DFT results

compound  system  theory  N-H distance (new bond in the second product) [Å]  N-H Mayer bond order (new bond in the second product)  Hirshfeld charge on the N in the second product [e]
the gas-phase abstraction Ni(acac)2 + NH2 → Ni(CH3C(O)CHC(CH2)O)(acac) + NH3  acac: acetylacetonate  ωB97X-D3(BJ)  1.01  1.00  -0.33